DFT results

[SevenNet-l3i5 (machine-learned potential)] Fe₂Co₂Ni (R3m) (remark: without LO-TO splitting): ω_max(Γ) = 351 cm^-1
[hybrid DFT (HSE06)] PuPd2Si2 (I4/mmm), +1.6% biaxial strain in the (110) plane (remark: doubtful: the result may have an error that comes from the set-up or the analysis): largest atomic spin magnetic moment = 4.814 μ_B
[DFT-PBEsol] Mg₂PbHg₄Se₇ (R3m), under an applied pressure of 1 GPa: cell volume per atom = 29 A^3/atom
[MN12-SX] Bi₃NbO₇ (C222₁): calculated lowest direct band-gap energy E_dir = 3.401 eV
[DFT-PBEsol] RbLiSe (P4/nmm), +2.4% uniaxial strain along [100], other dimensions held (remark: without LO-TO splitting): ω_max(Γ) = 349 cm^-1
[MS-B86bl] ZnSc2SnO6 (R3): calculated lowest direct band-gap energy E_dir = 3.385 eV
[DFT (r2SCAN)] Ca₂Ga₂O₅ (Ima2), under uniaxial strain of +2.4% in the [010] direction, other dimensions fixed: strong optical absorption onset E_onset at 10 μm⁻¹ = 4.771 eV, spectral reflectance at 589 nm = 10.26 %, RI at 589 nm = 1.943, imaginary part of the refractive index at 589 nm = 0.000, RI at 193 nm = 2.349, imaginary part of the refractive index at 193 nm = 0.453
[hybrid DFT (HSE06)] ZrTeSe (P1), P1 chemical order, 54% hetero-pairs (remark: doubtful: it includes the strain energy of another functional's geometry): total energy with respect to the Cm-ordered phase = 23.00 meV per atom
[r2SCAN+rVV10] ordered VSnS₃.₅Se₀.₅ (P3m1), lattice fixed to that of Nb₂Sn₂S₇Se: mean NN distance = 2.490 Å, average distance from the V site to its 6 nearest neighbors = 2.455 Å
[hybrid DFT (HSE06)] Al₅As₃Se₃ (Pmm2), under an applied pressure of 0.5 GPa: distance from arsenic to the furthest atom in its first coordination sphere = 2.460 Å, ΔV/V0 = -0.956 %
[DFT (r2SCAN)] Nb₄GaC₂As (P6̄m2): formation energy per atom = -0.7 eV per atom
[DFT (r2SCAN)] BeGa₂SiN₄ (I4̄2m): θD from elastic constants = 819.7 K
[hybrid DFT (HSE06)] YAl₂BN₄ (P2/m): average distance from the Y site to its 6 nearest neighbors = 2.288 Å
[MEAM (force field)] VPd₃ (Fmmm), +2% biaxial strain parallel to (001): energy difference ΔE with respect to the unstrained lattice = 4.457 meV per atom, average of the two in-plane principal stresses (tension taken as positive) = 2.689 GPa
[PET-OMAD-S (machine-learned potential)] Ag₄SeO₅ (I4/m): arithmetic mean of the Voigt and Reuss shear moduli = 45.64 GPa, Young's modulus (Voigt–Reuss–Hill average) = 122.0 GPa, elastic constant C11 = 173.2 GPa, elastic constant C12 = 81.56 GPa, elastic constant C13 = 104.8 GPa, elastic constant C33 = 205.7 GPa
[DFT-PBEsol] V3Ga3Al2 (Pmmm): K0 = 142 GPa